Crystal, Case, Functional, N(E) within ~0.4 eV of EF [states/eV per atom]
CrB-type nickel monoboride, "neutral nitrogen interstitial defect, cell size N_atoms = 24", DFT (LDA), 0.350